First-principles data

formula & space group & case & theory & ionization potential [eV] \\
\hline
scheelite-type HfSiO4 & I41/a & (001) surface, ending in 2 O over HfSi, from the bulk band edges & HSE06 & 8.85 \\
Cu2ZnO4 & Fd-3m & (1 1 1) facet, outermost layer Cu, subsurface Zn, from the bulk band edges & r2SCAN & 4.14 \\
Ga(IO3)3 (gallium(III) iodate) & P6_3 & (10-10) facet, outermost layer O, subsurface O, I and O, from the bulk band edges & HSE06 & 9.30 \\
ordered AgInSe1.5S0.5 & C2 & (1 1 0) facet, outermost layer Ag, subsurface Se, Ag and Se, from the bulk band edges & HSE06 & 5.96 \\
Ca2Zr3O8 & C2/m & (1 0 0) facet, outermost layer Ca, subsurface 2 O, from the bulk band edges & r2SCAN & 4.64 \\
Cu2Ga2TeS3 & C2 & (20-1) surface, ending in Cu over S, from the bulk band edges & HSE06 & 5.71 \\
half-Heusler ScNiSb & F-43m & (111) surface, ending in Sc over Ni, from the bulk band edges & HSE06 & 3.45 \\
Y6IrI10 & P-1 & (0 0 1) facet, outermost layer I, subsurface I and I, from the bulk band edges & HSE06 & 4.29 \\